First-principles data

compound; space group; case; theory; remark; result; experimental value
CaB4; P4/mbm; (001) surface; DFT-LDA; -; electron work function 3.1 eV; -
monoclinic MgBe2Se3; Cc; (33-1) facet; r²SCAN; -; "electron affinity (semilocal DFT) 3.09 eV; semilocal ionization energy 6.24 eV"; -
tetragonal Ag2GaAlS4; I-4; (100) facet; r²SCAN; -; surface energy σ 0.8 J/m²; -
hexagonal Ti2CuN; P6_3/mmc; (0001) facet; r²SCAN; -; surface energy σ 1.9 J/m²; -
tetragonal SrCrO4; I4_1/a; -; HSE; -; calculated E_gap 3.9 eV; SrCrO4 (P21/c): band gap = 2.44 eV
Ni3N; P6322; (11-22) surface, no spin; r²SCAN; -; surface energy σ 1.8 J/m²; -
ScB4; P4/mbm; (001) surface; r²SCAN; -; electron work function 3.8 eV; -
tetragonal Zr4NiP; P4/mcc; -; r²SCAN; -; "elongation of the Wulff polyhedron 1; flatness of the Wulff construction 1.04; surface area fraction of the dominant form on the equilibrium crystal shape 45.1 %; average surface energy of the equilibrium crystal shape 1.81 J/m²; 5 nm particle formation energy -0.439 eV per atom; Wulff shape sphericity Ψ 0.97"; -
orthorhombic Al2Mo3O12; Pbcn; neutral vacant O site (Va_{O}); r²SCAN; -; change in net magnetic moment per vacancy 0.00 μ_B; -
monoclinic Na2ZnSiO4; Pc; (010) facet; G0W0 from r2SCAN, with the vacuum from r2SCAN; -; "EA (G0W0) 1.30 eV; G0W0 ionization potential of the most stable surface 7.81 eV"; -
Be2TeSe; P-4m2; -; HSE; -; calculated smallest direct band-gap energy Eg,dir 2.60 eV; -
TiNiIr2; P4/mmm; neutral Ti vacancy, Ti-rich; r²SCAN; -; defect formation energy 4.9 eV; -
orthorhombic Sc2Ti3Ge4; Pnma; (101) facet; r²SCAN; -; electron work function 4.0 eV; -
trirutile Cr2TeO6; -; -; HSE; -; calculated E_gap 3.6 eV; -
monoclinic Cu2MgSiTe3S; Cm; (010) facet; r²SCAN; -; r2SCAN energy change on adsorption of H2 without dissociation -0.13 eV; -
Ba7Sn(BO3)6; R-3; -; r²SCAN; -; "density 4.99 g/cm³; energy relative to competing phases -18 meV/atom; atomisation energy per atom 6.22 eV per atom"; -
tetragonal Y2Ni4GaGe3; P-4m2; -; r2SCAN+rVV10; -; formation energy -0.7 eV per atom; -
BaCu4S4; I4/m; -; r²SCAN; -; "shear modulus of elasticity 27 GPa; modulus of elasticity in tension 72 GPa"; -
monoclinic Sc5GeSe5; C2/m; (001) facet; r²SCAN; -; surface energy σ 0.7 J/m²; -
orthorhombic PbMgCdO4; Imma; -; HSE; -; calculated E_gap 2.1 eV; -
Cs2LiTbCl6; Fm-3m; -; HSE; 4f levels left out; calculated smallest direct band-gap energy Eg,dir 6.37 eV; -
SrAgBi; P63/mmc; -; r2SCAN+rVV10; -; "shear modulus of elasticity 27 GPa; modulus of elasticity in tension 67 GPa"; -
rhombohedral Ti3Ni4Zn; R-3m; (01-18) facet, no spin; r²SCAN; -; electron work function 4.2 eV; -
monoclinic KCu3S2; C2/m; -; r2SCAN+rVV10; -; magnetic moment 0.0 μB/atom; -